Computed values

a learned potential, quasi-harmonic to first order, on a structure that the potential relaxed and DFT didn't run on orthorhombic Al7Os3Y2Si2 (Cmcm) finished: thermal expansion along c at 300 K by a learned potential = 6.5 10⁻⁶/K
a learned potential, quasi-harmonic to first order, on a structure that the potential relaxed and DFT didn't run on hexagonal NiVP (P-62m) finished: thermal expansion along c at 300 K by a learned potential = 6.0 10⁻⁶/K
a learned potential, quasi-harmonic to first order, on a structure that the potential relaxed and DFT didn't run on rhombohedral TaSrN2 (R-3m) finished: thermal expansion along c at 300 K by a learned potential = 7.5 10⁻⁶/K
a learned potential, quasi-harmonic to first order, on a structure that the potential relaxed and DFT didn't run on rhombohedral Pb2CdPd5Mg2 (R3m) finished: thermal expansion along c at 300 K by a learned potential = 17.6 10⁻⁶/K
a learned potential, quasi-harmonic to first order, on a structure that the potential relaxed and DFT didn't run on cubic Cu2P (Fm-3m) finished: thermal expansion along c at 300 K by a learned potential = 15.4 10⁻⁶/K
a learned potential, quasi-harmonic to first order, on a structure that the potential relaxed and DFT didn't run on cubic Ru2LuSb (Fm-3m) finished: thermal expansion along c at 300 K by a learned potential = 8.1 10⁻⁶/K
a learned potential, quasi-harmonic to first order, on a structure that the potential relaxed and DFT didn't run on orthorhombic CdTcB4 (Pbam) finished: thermal expansion along c at 300 K by a learned potential = 6.8 10⁻⁶/K
a learned potential, quasi-harmonic to first order, on a structure that the potential relaxed and DFT didn't run on orthorhombic AuPdV (Pnma) finished: thermal expansion along c at 300 K by a learned potential = 11.7 10⁻⁶/K
a learned potential, quasi-harmonic to first order, on a structure that the potential relaxed and DFT didn't run on trigonal Al4Zn4YP8 (P-3m1) finished: thermal expansion along c at 300 K by a learned potential = 10.5 10⁻⁶/K
a learned potential, quasi-harmonic to first order, on a structure that the potential relaxed and DFT didn't run on CeLuCo4 (F-43m) finished: thermal expansion along c at 300 K by a learned potential = 14.3 10⁻⁶/K
a learned potential, quasi-harmonic to first order, on a structure that the potential relaxed and DFT didn't run on cubic Ir3La4 (I-43d) finished: thermal expansion along c at 300 K by a learned potential = 9.7 10⁻⁶/K
a learned potential, quasi-harmonic to first order, on a structure that the potential relaxed and DFT didn't run on cubic Bi4Pd5Dy4 (P-43m) finished: thermal expansion along c at 300 K by a learned potential = 13.8 10⁻⁶/K
a learned potential, quasi-harmonic to first order, on a structure that the potential relaxed and DFT didn't run on hexagonal Ir3Mg2Ge (P6_3/mmc) finished: thermal expansion along c at 300 K by a learned potential = 7.6 10⁻⁶/K
a learned potential, quasi-harmonic to first order, on a structure that the potential relaxed and DFT didn't run on rhombohedral Ni6Co6BaB6 (R-3m) finished: thermal expansion along c at 300 K by a learned potential = 7.4 10⁻⁶/K
a learned potential, quasi-harmonic to first order, on a structure that the potential relaxed and DFT didn't run on Sc2Zr3Sn3B (P63/mcm) finished: thermal expansion along c at 300 K by a learned potential = 12.5 10⁻⁶/K
a learned potential, quasi-harmonic to first order, on a structure that the potential relaxed and DFT didn't run on cubic LaCaON (F-43m) finished: thermal expansion along c at 300 K by a learned potential = 10.9 10⁻⁶/K
a learned potential, quasi-harmonic to first order, on a structure that the potential relaxed and DFT didn't run on hexagonal NiMoP2 (P6_3/mmc) finished: thermal expansion along c at 300 K by a learned potential = 10.5 10⁻⁶/K
a learned potential, quasi-harmonic to first order, on a structure that the potential relaxed and DFT didn't run on Zr5CoBi3 (P63/mcm) finished: thermal expansion along c at 300 K by a learned potential = 13.2 10⁻⁶/K
a learned potential, quasi-harmonic to first order, on a structure that the potential relaxed and DFT didn't run on PrN2 (I4/mmm) finished: thermal expansion along c at 300 K by a learned potential = 8.0 10⁻⁶/K
a learned potential, quasi-harmonic to first order, on a structure that the potential relaxed and DFT didn't run on hexagonal GaHf3Sc4 (P-6m2) finished: thermal expansion along c at 300 K by a learned potential = 13.9 10⁻⁶/K
a learned potential, quasi-harmonic to first order, on a structure that the potential relaxed and DFT didn't run on orthorhombic NiSi4P3 (Pmm2) finished: thermal expansion along c at 300 K by a learned potential = 3.2 10⁻⁶/K
a learned potential, quasi-harmonic to first order, on a structure that the potential relaxed and DFT didn't run on MgIr2Zn (Fm-3m) finished: thermal expansion along c at 300 K by a learned potential = 10.9 10⁻⁶/K
PET-OMat, quasi-harmonic to first order, on a structure that the potential relaxed and DFT didn't run on rhombohedral Ta4TbC5 (R-3m) finished: thermal expansion along c at 300 K by a learned potential = 9.4 10⁻⁶/K
PET-OMat, quasi-harmonic to first order, on a structure that the potential relaxed and DFT didn't run on trigonal MoAlErO6 (P312) finished: thermal expansion along c at 300 K by a learned potential = 5.2 10⁻⁶/K
a learned potential, quasi-harmonic to first order, on a structure that the potential relaxed and DFT didn't run on cubic Y2Yb2Sb3 (I2_13) finished: thermal expansion along c at 300 K by a learned potential = 13.2 10⁻⁶/K
a learned potential, quasi-harmonic to first order, on a structure that the potential relaxed and DFT didn't run on LaO2H (P213) finished: thermal expansion along c at 300 K by a learned potential = 5.1 10⁻⁶/K
a learned potential, quasi-harmonic to first order, on a structure that the potential relaxed and DFT didn't run on CaZr4P5 (I4/m) finished: thermal expansion along c at 300 K by a learned potential = 9.1 10⁻⁶/K
a learned potential, quasi-harmonic to first order, on a structure that the potential relaxed and DFT didn't run on orthorhombic Ni2GdB6 (Immm) finished: thermal expansion along c at 300 K by a learned potential = 11.1 10⁻⁶/K
a learned potential, quasi-harmonic to first order, on a structure that the potential relaxed and DFT didn't run on LiSc2In (Fm-3m) finished: thermal expansion along c at 300 K by a learned potential = 12.4 10⁻⁶/K
a learned potential, quasi-harmonic to first order, on a structure that the potential relaxed and DFT didn't run on cubic Pt6Li5P6 (Im-3m) finished: thermal expansion along c at 300 K by a learned potential = 11.0 10⁻⁶/K
a learned potential, quasi-harmonic to first order, on a structure that the potential relaxed and DFT didn't run on trigonal Mo3ZnMgN5 (P3m1) finished: thermal expansion along c at 300 K by a learned potential = 7.0 10⁻⁶/K
a learned potential, quasi-harmonic to first order, on a structure that the potential relaxed and DFT didn't run on cubic Au4BaAs12 (Im-3) finished: thermal expansion along c at 300 K by a learned potential = 8.5 10⁻⁶/K